First-principles data

At the DFT-PBEsol level, ZrGeSi (Fdd2) shows a N(E) within ~0.2 eV of E_F of 0.345 states/eV per atom.
According to SevenNet-0 (machine-learned potential), Nb3TaN4 (Imm2) has a lowest q = 0 optical phonon frequency ν_opt (minus sign if imaginary) of 80.44 cm-1.